BaMg2AgZn [I4mm] was studied in r2SCAN meta-GGA, where its a equals 4.608 angstrom and its lattice parameter c equals 12.38 angstrom.
B substituting for Si in Hg2SiTe4 [I-4] (1 in 5) was studied in r2SCAN meta-GGA, where its a equals 6.098 angstrom, its lattice parameter c equals 12.15 angstrom, its average bond length at the dopant site (4 nearest neighbors) equals 2.294 angstrom and its relative change in volume per atom equals -2.325 %.
Within r2SCAN+D3(BJ), HfSnS3Te [Cm] is found to have an a of 25.43 angstrom, a cell parameter along the b axis of 3.753 angstrom and a lattice parameter c of 6.455 angstrom.
Sn substituting for Zr in Zr2ZnN [R-3m] (1 in 14) was studied in r2SCAN meta-GGA, where its a equals 3.262 angstrom, its lattice parameter c equals 21.16 angstrom, its average bond length at the dopant site (3 nearest neighbors) equals 2.654 angstrom and its relative change in volume per atom equals 1.084 %.
Pb substituting for In in In2Se [P-3m1] (1 in 18) was studied in r2SCAN meta-GGA, where its a equals 4.178 angstrom, its lattice parameter c equals 5.534 angstrom, its average bond length at the dopant site (6 nearest neighbors) equals 3.163 angstrom and its relative change in volume per atom equals 0.732 %.
β-Ga$_2$O$_3$ was studied in r2SCAN meta-GGA, where its a equals 12.26 angstrom, its cell parameter along the b axis equals 3.039 angstrom, its lattice parameter c equals 5.808 angstrom and its β angle of the conventional unit cell equals 103.8 °. As measured, it has a = 4.982, c = 13.433 Å (298 K, on the paper's own axes).
A Ga atom occupying a B lattice site in HfB$_{12}$ [Fm-3m, No. 225] (doped with 8.33% gallium) was studied in r2SCAN meta-GGA, where its a equals 7.643 angstrom, its average bond length at the dopant site (5 nearest neighbors) equals 2.035 angstrom and its relative change in volume per atom equals 11.30 %.
Within r2SCAN meta-GGA, a Sb atom occupying a Zn lattice site in Zn$_2$HfO$_4$ [C2/m, No. 12] (1 of 10 replaced) is found to have an a of 11.60 angstrom, a cell parameter along the b axis of 3.247 angstrom, a lattice parameter c of 5.060 angstrom, an average bond length at the dopant site (4 nearest neighbors) of 2.284 angstrom and a relative change in volume per atom of 1.764 %.
Ga3Al2P3Sb2 [Cm] was studied in r2SCAN meta-GGA, where its a equals 7.010 angstrom, its cell parameter along the b axis equals 4.064 angstrom, its lattice parameter c equals 16.79 angstrom, its crystal density equals 4.202 g/cm3, its mean NN distance equals 2.434 angstrom and its average distance d$_{avg}$ from Ga to the 4 nearest atoms equals 2.479 angstrom.
An Al atom occupying a Pt lattice site in delafossite PtCoO$_2$ (1 of 7 replaced) was studied in r2SCAN meta-GGA, where its a equals 2.817 angstrom, its lattice parameter c equals 17.75 angstrom, its average bond length at the dopant site (2 nearest neighbors) equals 1.917 angstrom and its relative change in volume per atom equals -0.556 %.
BeCdSn$_2$As$_4$ [I-4, No. 82] was studied in r2SCAN meta-GGA, where its a equals 5.849 angstrom and its lattice parameter c equals 11.76 angstrom.
A B atom occupying a Si lattice site in Ag$_2$ZnSiTe$_4$ [I-42m, No. 121] (1 of 5 replaced) was studied in r2SCAN meta-GGA, where its a equals 6.019 angstrom, its lattice parameter c equals 12.95 angstrom, its average bond length at the dopant site (4 nearest neighbors) equals 2.309 angstrom and its relative change in volume per atom equals -2.096 %.
A Nb atom occupying a Mo lattice site in Sr$_2$MoAlO$_6$ [Fm-3m, No. 225] (1 of 4 replaced) was studied in r2SCAN meta-GGA, where its a equals 7.751 angstrom, its average bond length at the dopant site (6 nearest neighbors) equals 1.982 angstrom and its relative change in volume per atom equals 0.620 %.
An As atom occupying a Se lattice site (5-fold site) in Ba$_2$Se$_3$ [I4$_1$md, No. 109] (1 of 18 replaced) was studied in r2SCAN meta-GGA, where its a equals 6.218 angstrom, its lattice parameter c equals 16.90 angstrom, its average distance from the impurity site to its closest neighbour equals 2.384 angstrom and its relative change in volume per atom equals 0.407 %.
Within r2SCAN+D3(BJ), a Nb atom occupying a Zr lattice site (site 2 of 3) in Zr$_3$S$_2$Te$_4$ [P3m1, No. 156] (1 of 12 replaced) is found to have an a of 3.849 angstrom, a lattice parameter c of 19.49 angstrom, an average bond length at the dopant site (6 nearest neighbors) of 2.828 angstrom and a relative change in volume per atom of -1.180 %.
Within GGA-PBEsol, InCu3O2 [Cmce] is found to have an a of 5.849 angstrom, a cell parameter along the b axis of 7.359 angstrom, a lattice parameter c of 8.657 angstrom, a crystal density of 6.016 g/cm3, a mean NN distance of 1.929 angstrom and a shortest interatomic contact of 1.821 angstrom.